{"compound": "Ti2AlN", "space_group": "#194", "system": "+1.2% biaxial strain in the (0001) plane", "method": "PBEsol", "density of states within about 0.2 eV of the Fermi level [states/eV per atom]": 0.470, "energy relative to the unstrained cell [meV/atom]": 3.573, "mean in-plane stress, positive in tension [GPa]": 3.908}
{"compound": "CoCuAl2", "space_group": "#225", "method": "PBEsol", "volume [Å³ per atom]": 12.0}